DFT results

HSE06 gives In on Al's site near the interface of Al2O3 on As-terminated In0.5Ga0.5As(001) (0.2 Å into the amorphous Al2O3 from interface 1, the upper As-terminated (001) face of In0.5Ga0.5As against Al2O3, at a site bonded to 1 As + 4 O) (remark: one site in one model) a net magnetic moment (spin only) in charge state -2 of 0.00 μ_B, a shortest bond distance from the In atom, to a neighbouring O, charge state -2 of 2.135 angstrom and an IAO partial charge on In (charge state -2) of 0.58 e.
HSE06 predicts that an O vacancy near the SiO2/Si0.75Ge0.25(110) interface, with Si0.75Ge0.25 strained to Si (d = 0.3 Å from interface 1 into a-SiO2, local coordination 2 × Si) (remark: one site in one model) has a net magnetic moment (spin only) in charge state 0 of 0.00 μ_B and a minimum silicon–silicon separation across the vacancy in the 0 charge state of 2.43 angstrom.